{"compound": "MoN5Ta2W2", "space_group": "C2, monoclinic", "system": "under 2 GPa", "method": "PET-OMat-S (machine-learned potential)", "volume [Å³ per atom]": 10.5}
{"compound": "LiMg", "space_group": "P-6m2, hexagonal", "system": "(10-10) in-plane biaxial strain of -0.75%", "method": "CHGNet 0.3.0 (machine-learned potential)", "lowest optical phonon at the zone centre (negative if imaginary) [cm⁻¹]": 129.0}
{"compound": "NiO", "space_group": "Fm-3m", "system": "-1% biaxial strain in the (001) plane", "method": "DFT-PBEsol", "remark": "not the ground state", "magnetic moment [μB per atom]": 0.52}
{"compound": "wurtzite aluminum nitride", "space_group": "P6_3mc, hexagonal", "system": "lattice fixed to that of GaN", "method": "HSE06@PBE", "theoretical band gap [eV]": 4.82, "observed": "unstrained AlN (P63mc): band gap 6.02 eV"}
{"compound": "HgZn3S4", "space_group": "Pm", "system": "at 3 GPa", "method": "DFT-PBEsol", "volume [Å³ per atom]": 19.9}
{"compound": "Ge2Si2TaTi", "space_group": "C2, monoclinic", "method": "DFT-PBEsol", "density of states within about 0.2 eV of the Fermi level [states/eV per atom]": 0.283}
{"compound": "SSeZr", "system": "2D sheet", "method": "SevenNet-l3i5+D3(BJ) (machine-learned potential)", "remark": "without LO-TO splitting", "highest zone-center phonon [cm⁻¹]": 343}
{"compound": "CdMgO7V2", "space_group": "C2, monoclinic", "method": "AM05", "remark": "doubtful", "hole mass (harmonic mean over directions) [m_e]": 2.308}